Calculated properties

With AMSET (on r2SCAN's bands), we obtain for KGe2N3 [Cmc2_1, #36] a μ_e in the photodiode of 370.6 cm² V⁻¹ s⁻¹ and a hole mobility in the photodiode of 26.7 cm² V⁻¹ s⁻¹.
With AMSET (on HSE06's bands), we obtain for lithium strontium lanthanum fluoride (LiSrLaF6) [P3, #143] (wavelength: 193, thickness: 1000, diameter: 30, bias: 2, gap: HSE06, bands: hse06) a μ_e in the photodiode of 5.4 cm² V⁻¹ s⁻¹ and a hole mobility in the photodiode of 0.9 cm² V⁻¹ s⁻¹.
With AMSET (on r2SCAN's bands), we obtain for baddeleyite-type scandium oxyfluoride (wavelength: 193, thickness: 2000, diameter: 50, bias: 3, gap: HSE06, bands: semilocal, shift: -0.4) (remark: with an input set by hand) a μ_e in the photodiode of 5.9 cm² V⁻¹ s⁻¹ and a hole mobility in the photodiode of 12.1 cm² V⁻¹ s⁻¹.
With AMSET (on r2SCAN's bands), we obtain for Ca2SnO4 [Pbam] a μ_e in the photodiode of 99.6 cm² V⁻¹ s⁻¹ and a hole mobility in the photodiode of 3.7 cm² V⁻¹ s⁻¹.
With AMSET (on HSE06's bands), we obtain for Tl2CdSiTe4 [I-42m] a μ_e in the photodiode of 20.9 cm² V⁻¹ s⁻¹ and a hole mobility in the photodiode of 25.4 cm² V⁻¹ s⁻¹.
Calculations on Na2ZnGeO4 [Pc] with AMSET (on r2SCAN's bands) yield a μ_e in the photodiode of 59.5 cm² V⁻¹ s⁻¹ and a hole mobility in the photodiode of 0.9 cm² V⁻¹ s⁻¹.